Compound	Space group	Functional	Formation energy from the elements [eV atom⁻¹]
tetragonal Nb3P2	P4/mbm	DFT-HSE06	-0.90
TiNb5Fe4Pd2	I4/mmm	DFT-PBEsol	-0.22